At the MACE-MPA-0 (machine-learned potential) level, MgCd2ZnSe4 (space group R3m) shows an energy of formation of -0.8 eV per atom.
According to PET-OMAD-S (machine-learned potential), ordered Ta0.5Nb0.5W (space group Pm, No. 6) has an energy of formation of 0.0 eV per atom.
According to r²SCAN-L, Ca4Ga2Al (space group R-3m, No. 166) has an energy of formation of -0.3 eV per atom.
At the MS1 level, PtCuAl2 (space group Cmme, No. 67) (remark: doubtful: it includes the strain energy of another functional's geometry) shows an energy of formation of -0.7 eV per atom.
According to PBEsol, CuScW2O8 (space group C2/c, No. 15) has an energy of formation of -2.3 eV per atom.
At the AM05 level, Zr3C (space group R-3c, No. 167) shows an energy of formation of -0.4 eV per atom.
At the r2SCAN level, ScCo3Al4 (space group Im-3m, No. 229) shows an energy of formation of -0.2 eV per atom.
At the SevenNet-0 (machine-learned potential) level, Li3Te2 (space group P4mm, No. 99) shows an energy of formation of -0.8 eV per atom.
According to HSE06, PdCu2Ag (space group P4/mmm) (remark: doubtful: it includes the strain energy of another functional's geometry) has an energy of formation of -0.1 eV per atom.
According to PET-OMAD-S+D3(BJ) (machine-learned potential), Sc3In3TiSe8 (space group R-3m) has an energy of formation of -1.1 eV per atom.
According to MS1, Na2POF5 (space group Imm2, No. 44) has an energy of formation of -2.5 eV per atom.
At the WC level, ZnHg2TeSSe (space group P21, No. 4) (remark: doubtful: it includes the strain energy of another functional's geometry) shows an energy of formation of -0.3 eV per atom.
According to r²SCAN+rVV10, Ca3Al4Cd2 (space group P-62m, No. 189) has an energy of formation of -0.3 eV per atom.
At the MACE-MPA-0 (machine-learned potential) level, ordered Cs0.5Rb0.5MgBi (space group P4mm, No. 99) shows an energy of formation of -0.5 eV per atom.
At the PET-OMAD-S (machine-learned potential) level, AgCuSb (space group F-43m, No. 216) shows an energy of formation of 0.0 eV per atom.
At the HSE06 level, SrMgNiGa (space group R3m, No. 160) shows an energy of formation of -0.2 eV per atom.